Formula, Case, Theory, M_tot per cell [μB], Largest on-site spin moment [μB]
theta-aluminium oxide, "Ge-on-Al substitution (4-fold site), dopant: Ge, 12.5%", PBE, 0.975, 0.156